First-principles data

formula  system  method  remark  CBM depth below vacuum [eV]
Bi2SeTe2  atomically thin sheet  DFT (LDA)  -  4.69
InSbSeTe2  atomically thin sheet  PW91  -  4.96
GeWTe3  sheet  DFT-PBE  -  4.18
ordered MoS0.5Se1.5  atomically thin sheet, under an in-plane biaxial strain of +1.6%  optB86b-vdW  doubtful  4.58
ordered W0.5Mo0.5S2  atomically thin sheet, +0.75% uniaxial strain along the shortest lattice vector  DFT-PBE  -  4.14
LiCuBr2  sheet, -0.5% uniaxial strain in its plane, at right angles to a shortest lattice vector  DFT (LDA)  doubtful: the reference from which the result counts may be unsound  3.21
In2GaSe3  sheet, -1% uniaxial strain along a shortest lattice vector  WC  -  3.97
Hf3SnSSe7  sheet  MS2  -  5.48